{"compound": "YLuO₃", "space_group": "Pnma", "method": "GGA-PBEsol", "volume [Å³ per atom]": 13}
{"compound": "Ta₆Ru₅Rh(110) surface", "space_group": "C2/m", "system": "8.1 Å slab", "method": "r²SCAN", "density of states within about 0.2 eV of the Fermi level [states/eV per atom]": 0.788}
{"compound": "ordered TiNiGe₀.₅Si₀.₅(010) surface", "space_group": "Pmc2₁", "system": "21.1 Å slab", "method": "r²SCAN", "mean distance to the nearest neighbour [Å]": 2.400, "distance between the film's outermost nuclei [Å]": 19.77, "shortest distance between two atoms [Å]": 2.253}
{"compound": "Mg2ZrTiO6", "space_group": "P4mm", "system": "V substituting for Ti, 1 in 4", "method": "r²SCAN", "net spin moment of the cell [μB]": 1}
{"compound": "Ga6Al2N5P3", "space_group": "Cm", "system": "Sn substituting for P (site 3 of 3), 1 in 6", "method": "PET-MAD-S 1.6 (machine-learned potential)", "substitution energy [eV]": 3.8}
{"compound": "Li₅HF₄", "space_group": "R3̄m", "system": "Zn substituting for Li (site 2 of 3), on 1 of 20 sublattice sites", "method": "r2SCAN+D3(BJ)-ATM", "net spin moment of the cell [μB]": 1, "largest spin moment on one atom [μB]": 0.068}
{"compound": "AgCdAlTe₃", "space_group": "Cm", "method": "r²SCAN", "formation energy [eV per atom]": -0.5}
{"compound": "In₂AlF₆(010) surface", "space_group": "C2/m", "system": "3.6 Å slab", "method": "SevenNet-l3i5 (machine-learned potential)", "surface energy [J/m²]": 0.2}
{"compound": "BaCa2Au2", "space_group": "Cmc21", "system": "Sr substituting for Ba, 1 in 6", "method": "HSE", "substitution energy [eV]": 0.0}
{"compound": "In₅N₂AsSb₂", "space_group": "Cm", "method": "HSE", "calculated band gap [eV]": 0.0}
{"compound": "Pd₃Zn₂Al₂(0001) surface", "space_group": "R3̄m", "system": "13.6 Å slab", "method": "GGA-PBEsol", "work function [eV]": 4.3}
{"compound": "YZnGa₂", "space_group": "P4/mmm", "system": "neutral vacancy on the Zn sublattice, 32-atom supercell", "method": "r²SCAN", "density of states within about 0.4 eV of the Fermi level [states/eV per atom]": 0.359}